Q: What does r²SCAN give for an O vacancy with added 2 H near the interface of amorphous SiO2 on β-Ga2O3(-201) (1.0 Å into the β-Ga2O3 from interface 1) (remark: one site in one model; not checked against measurements)?
A: The E_bind(2 H) referenced to free atoms, positive for binding, q = 0 for both initial and final states is 5.95 eV and the binding energy (positive if bound) relative to 2 free H atoms (Fermi level at the CBM of β-Ga2O3) is 5.95 eV.

Task: estimate the HISS result for a Si vacancy with added 2 H near the interface of SiO2 on Si0.75Ge0.25(001) strained to Si (0.9 Å into the Si0.75Ge0.25 from interface 1) (remark: one site in one model; the defect moves or rebonds away from this site; includes a wider rearrangement of the stack; not checked against measurements).
Answer: E_bind(2 H) referenced to free atoms, positive for binding, q = 0 for both initial and final states 6.12 eV, energy to remove 2 H atoms to the free-atom limit, Fermi level at the top of the Si0.75Ge0.25 valence band 6.12 eV, binding energy of 2 H atoms with respect to free atoms, positive for bound, Fermi level at the middle of the Si0.75Ge0.25 band gap 6.12 eV and energy to remove 2 H atoms to the free-atom limit, Fermi level at the bottom of the Si0.75Ge0.25 conduction band 5.74 eV

Task: estimate the HSE06 result for a (V_O + 2H) defect near the interface of orthorhombic Hf0.5Zr0.5O2(100) on an amorphous Al2O3 layer (0.7 Å into the amorphous Al2O3 from interface 1) (remark: one site in one model; a lower structure may be missing; the passivant doesn't stay bonded at the defect; not checked against measurements).
Answer: binding energy (positive if bound) relative to 2 free H atoms (Fermi level at the VBM of orthorhombic Hf0.5Zr0.5O2) 9.87 eV

Task: estimate the HSE06 result for a (V_O + 2H) defect near the interface of orthorhombic Hf0.5Zr0.5O2(100) on an amorphous SiO2 layer (1.9 Å into the amorphous SiO2 from interface 1) (remark: one site in one model; the passivant doesn't stay bonded at the defect; not checked against measurements).
Answer: E_bind(2 H) referenced to free atoms, positive for binding, q = 0 for both initial and final states 4.30 eV and binding energy (positive if bound) relative to 2 free H atoms (Fermi level at mid-gap of orthorhombic Hf0.5Zr0.5O2) 6.07 eV